Compound & Space group & Method & Volume [Å³ per atom] \\
\hline
As$_4$Ba$_2$MnPd$_3$ & P$\bar{4}$m2, #115 & r2SCAN & 21.4 \\
Br$_7$Cu$_2$KTl$_2$ & I4/mmm, #139 & r2SCAN+rVV10 & 27.8 \\
Ga7Al & Fm-3m & r2SCAN & 17.5 \\
CsHg2AlS4 & I222 & r2SCAN+rVV10 & 27.9 \\